- tetragonal ordered MgSe0.5S0.5 in P-4m2, tetragonal: r²SCAN Mg-site Vzz -0.21 ×10²¹ V/m², EFG asymmetry parameter η at the Mg site 0.79, magnitude of e²qQ/h at the Mg site 1.03 MHz, highest zero-field quadrupole resonance frequency of the Mg nuclei 0.282 MHz, Se-site Vzz 2.84 ×10²¹ V/m², EFG asymmetry parameter η at the Se site 0.00
- CdIn2I2Cl2 in C2/m: r2SCAN+SOC spin splitting of the valence band 0.00 meV, coefficient α of the SOC-induced valence-band spin splitting 0.00 eV Å, spin splitting ΔCB 0.00 meV, spin-splitting coefficient αCB 0.00 eV Å